Computed values

At the HISS level, the (110) surface of Y5PdCu4 (P4/mmm) (9.7 Å film) (remark: doubtful: it includes the strain energy of another functional's geometry) shows a surface energy σ of 1.15 J m-2. At the r²SCAN level, La₆PS₅ (C2/m) shows a lattice constant a of 7.252 Å, a lattice parameter b of 12.57 Å, a c of 7.241 Å, a volumetric mass density of 5.468 g/cc, a mean nearest-neighbor separation of 2.943 Å and a cell angle beta (conventional cell) of 109.5 degrees. At the MACE-MPA-0 (machine-learned potential) level, the (110) surface of TiPt2Cu (P4/mmm) (4.6 Å film) shows a surface energy σ of 1.34 J m-2. According to r²SCAN, a (101) slab of Rh₄Pt (I4/m) (slab thickness = 9.7 Å) has a mean nearest-neighbor separation of 2.608 Å, a height difference between the highest and lowest nuclei in the film of 8.660 Å and a min. internuclear distance of 2.557 Å. According to r²SCAN, Nb2ZrVB3 (Cm) has a DOS near EF (about ±0.4 eV) of 0.473 states/eV per atom, a VRH shear modulus G of 101.8 GPa, a Young's modulus E in the Hill approximation of 254.9 GPa, an alloy formation enthalpy from the C2/m parent compounds Nb₂V₂B₃ and Nb₂Zr₂B₃ of 53.19 meV/atom, a ν_VRH of 0.252 and a longitudinal wave speed cL in a polycrystal of 7.004 km/s. According to GGA-PBEsol, a (010) slab of ordered In₀.₆Ga₀.₄P₀.₆Sb₀.₄ (Cm) (slab thickness = 8.4 Å) has an E_vac − E_VBM of 4.99 eV. According to vdW-DF2, a (100) slab of Ca₂Pb (dicalcium plumbide) (Pnma) (slab thickness = 14.7 Å) has a conduction band minimum below the vacuum level of 2.93 eV. According to HSE06, the (10-10) surface of Rb2NaRhCl6 (P-3m1) (6.0 Å film) has a calculated smallest direct gap of 3.664 eV. According to GGA-PBEsol, a scandium atom occupying an yttrium lattice site in CaYRh₄Ge₄ (P4/mmm) (1-in-4 replacement) has a DOS near EF (about ±0.4 eV) of 0.429 states/eV per atom. At the r²SCAN level, the (100) surface of BaIrNiSi2 (I-4m2) (6.0 Å film) shows a calculated VBM–CBM gap of 0.00 eV. According to HISS, a neutral zinc vacancy (site 3 of 3) in CdZn₅O₆ (C2/m) (supercell size: 24 atoms) (remark: doubtful: the run may have ended in a false, metastable or unconverged electronic or spin state) has a calculated widest DOS gap near the Fermi level EF of 2.431 eV, a calculated E_gap (HOMO-LUMO) of 0.000 eV and a largest local spin magnetic moment μ_spin of 0.361 μB. At the mBEEF level, a cadmium atom occupying an indium lattice site in LaNiIn (P31m) (1-in-9 replacement) shows a DOS near EF (about ±0.4 eV) of 0.692 states/eV per atom. According to HSE06, Ga substituting for Al in AgAlSSe (I212121) (1 in 8) (remark: doubtful: it includes the strain energy of another functional's geometry) has an energy of substitution of 0.93 eV. According to r²SCAN, Ga₆P₅Sb (Cm) (remark: doubtful) has an electron band mass of 0.27 m₀. At the r²SCAN level, a neutral copper vacancy in Zr₄CuC₂N (R3̄m) (supercell size: 32 atoms) shows a mean radial shift ⟨Δr⟩ of the defect's first neighbours (negative if inward) of -0.020 Å and a largest host-atom relaxation distance of 0.032 Å. According to LAK, an antimony atom occupying a hafnium lattice site (site 1 of 2) in Pb₃Hf₂TiO₉ (P3m1) (1-in-4 replacement) has a M_tot per cell of 1 μB and a largest local spin magnetic moment μ_spin of 0.260 μB. At the HSE06 level, an indium atom occupying a zinc lattice site (site 2 of 8) in ordered ZnS₀.₃₇₅Se₀.₅Te₀.₁₂₅ (P3m1) (1-in-24 replacement) (remark: doubtful: it includes the strain energy of another functional's geometry) shows an energy of substitution of 2.03 eV. At the GGA-PBEsol level, a (001) slab of Na₂HgF₄ (C2/m) (slab thickness = 10.2 Å) shows a calculated VBM–CBM gap of 2.53 eV. At the GGA-PBEsol level, TiVS3 (P21/m) shows an atomic volume of 15.7 Å^3/atom. According to PBEsol+U, a cobalt atom occupying a palladium lattice site in RaPdO₃ (P6₃mc) (1-in-6 replacement) has a M_tot per cell of 5 μB and a largest local spin magnetic moment μ_spin of 3.127 μB. At the MACE-MPA-0 (machine-learned potential) level, the (110) surface of MgLaYAl (F-43m) (7.9 Å film) shows a surface energy σ of 0.84 J m-2. According to GGA-PBEsol, a neutral tantalum vacancy in ordered Zr₀.₅Ti₀.₅TaSi₄ (Amm2) (supercell size: 36 atoms) (remark: doubtful: it relaxed to a cell whose proportions differ from the given one's by over 8%) has a DOS near EF (about ±0.4 eV) of 0.326 states/eV per atom. According to HISS, Ba₂Au₃Zn₄Ge (P4̄m2) has a DOS near EF (about ±0.4 eV) of 0.366 states/eV per atom. At the GGA-PBEsol level, AlB₂P₃ (P3m1) shows a DOS near EF (about ±0.4 eV) of 0.115 states/eV per atom.